First-principles data

Compound	Symmetry	Functional	Remark	Calculated VBM–CBM gap [eV]	experimental value
Ca2 Cl2 Hg1 O10 Te4	P-1, No. 2	DFT (r2SCAN)	-	3.5	-
RbEr(SeO3)Cl2	P21/c	hybrid DFT (HSE06)	4f levels left out	6.0	-
Cs5 O6 Os1	C2/m, No. 12	hybrid DFT (HSE06)	-	1.2	-
Al2 La1 Sb4 Sr2	C2/m, No. 12	r2SCAN+rVV10	-	0.0	-
Br3 Ca2 Cl4 Rb3	Immm, No. 71	hybrid DFT (HSE06)	-	5.7	-
Mg3 P2	Ia-3, No. 206	hybrid DFT (HSE06)	-	2.2	band gap = 1.6 eV (approximate value)
Cr4 Ga3 N3 Sc2	C2/c, No. 15	hybrid DFT (HSE06)	-	0.7	-
Gd2 O5 Zr1	Cmcm, No. 63	hybrid DFT (HSE06)	-	5.5	-
Ca6 Cu2 Sn1	Immm, No. 71	DFT (r2SCAN)	-	0.0	-
Al1 Li1 O8 Se2	C2/m, No. 12	DFT (r2SCAN)	-	3.9	-
CsV3O6(TeO3)2	P63	hybrid DFT (HSE06)	-	4.1	-
Ge1 Hf1 Ta1	I4/mmm, No. 139	DFT (r2SCAN)	-	0.0	-
B1 Fe2 Mo1	Cmcm, No. 63	DFT (r2SCAN)	-	0.0	-
La2 Mg1 O12 Ru2 Sr4	P4/nmm, No. 129	hybrid DFT (HSE06)	-	0.0	-
C2 Li1 N4 Y1	Pbcn, No. 60	hybrid DFT (HSE06)	-	4.8	-
K2PbCdO4	P2/m	hybrid DFT (HSE06)	-	2.1	-
Cs2 Sb1 Tl1	Imm2, No. 44	r2SCAN+rVV10	-	0.2	-
Cu1 Mg8 Pt2	Immm, No. 71	DFT (r2SCAN)	-	0.0	-
Ga1 S4 Se4 Ti4	F-43m, No. 216	hybrid DFT (HSE06)	-	0.9	-
Cl8 O1 Re2	C2/m, No. 12	r2SCAN+rVV10	-	0.4	-
Au1 Bi1 Ge1	C2, No. 5	hybrid DFT (HSE06)	-	0.0	-
Ba2 Ge1 K4 P4	Cc, No. 9	hybrid DFT (HSE06)	-	1.2	-
Ir1 O8 P2 Rb1	R-3, No. 148	hybrid DFT (HSE06)	-	1.1	-
Cr1 N3 Y2	Immm, No. 71	hybrid DFT (HSE06)	-	0.0	-
Br1 Cl3 Co1 Cu1	P1, No. 1	hybrid DFT (HSE06)	-	2.2	-
β-In(IO3)3	-	r2SCAN+rVV10	-	3.5	-
MgCdSe2	Cm	hybrid DFT (HSE06)	-	2.5	-
Ga1 O2 Rb1	I-42d, No. 122	hybrid DFT (HSE06)	-	4.8	-
trigonal Na4Ti5O12	-	hybrid DFT (HSE06)	-	4.2	-
K2 S2 Se1	Cmc21, No. 36	hybrid DFT (HSE06)	-	2.0	-
B2 Na3 O6 Sc1	P21/c, No. 14	GW (G₀W₀@r2SCAN)	-	6.9	-
Ca5P2	C2/c	hybrid DFT (HSE06)	-	0.0	-